Computed values

| Formula | Symmetry | System | Functional | Remark | Result |
|---|---|---|---|---|---|
| GeSi<sub>3</sub>O<sub>8</sub> | #156 | - | DFT (PBEsol) | - | energy of formation -2.5 eV per atom |
| HfZr<sub>3</sub>C<sub>2</sub>Ge<sub>2</sub> | #35 | - | r2SCAN meta-GGA | - | volume 21 Å³ per atom |
| Be<sub>5</sub>S<sub>4</sub>Se | #119 | - | DFT-LDA | doubtful; without LO-TO splitting | top optical phonon 690 cm⁻¹ |
| PdPtBiI | #156 | - | DFT (PBE) | doubtful | mean Fermi velocity 4.906 10⁵ m/s |
| WPt | #65 | on the lattice of WAl | DFT (PBEsol) | - | density of states within about 0.2 eV of the Fermi level 0.717 states/eV per atom; mean Fermi velocity 5.052 10⁵ m/s |
| Co<sub>8</sub>Sb<sub>3</sub>As | #99 | no spin | DFT (PBEsol) | doubtful | volume 13 Å³ per atom |
| ThCr2Si2-type LuIr2Si2 | I4/mmm | - | SCAN | - | computed band gap 0.0 eV |
| NiAg | #166 | at 1.5 GPa | PET-OMat-S (machine-learned potential) | - | volume 14 Å³ per atom |